First-principles data

We ran r2SCAN+U on Ba4NiSbO8 [Cmmm] and found that its rms displacement at 298 K (Sb, a) is 0.063 Å, its rms displacement at 298 K (Sb, b) is 0.061 Å, its rms displacement at 298 K (Sb, c) is 0.063 Å, its rms displacement at 298 K (O, a) is 0.094 Å, its rms displacement at 298 K (O, b) is 0.088 Å and its rms displacement at 298 K (O, c) is 0.093 Å.